Calculated properties

Q: What does ωB97X-D3(BJ) give for gaseous RhCl4 (name: rhodium tetrachloride)?
A: The shortest centre–ligand Rh–Cl bond distance is 2.159 Å, the longest center-to-ligand Rh–Cl distance is 2.198 Å, the minimum Cl-Rh-Cl angle is 100 deg and the largest ∠Cl–Rh–Cl is 144 deg.

Q: What does ωB97X-D3(BJ) give for gaseous RhCl2(OH)⁻ (doublet, anion of: dichloro(hydroxo)rhodium)?
A: The shortest centre–ligand Rh–Cl bond distance is 2.280 Å, the longest center-to-ligand Rh–Cl distance is 2.318 Å, the Rh–O distance is 1.894 Å, the Cl-Rh-Cl bond angle is 103 deg, the θ_min(Cl–Rh–O) is 90 deg and the largest ∠Cl–Rh–O is 168 deg.